First-principles data

We ran vdW-DF-C09 on a free-standing 2D crystal of Bi₂Te₃ (space group R3̄m) (number of layers: 2) and found that its CBM depth below vacuum is 4.40 eV. When Bi2Te3 (R-3m) is measured, the electron affinity is 5.2 eV.
When a free-standing 2D crystal of Bi₃SbTe₆ (space group Cm) (number of layers: 2) is calculated with PBE+D4 (remark: doubtful), the CBM depth below vacuum is 4.50 eV.
We ran r2SCAN meta-GGA on PbS₂Sn (1 1 0) (space group P4/mmm) (d_slab = 11.7 Å) and found that its CBM depth below vacuum is 3.03 eV.
We ran DFT-LDA on a free-standing 2D crystal of AsBrSn₂ (space group Pmn2₁) (number of layers: 2) and found that its CBM depth below vacuum is 5.01 eV.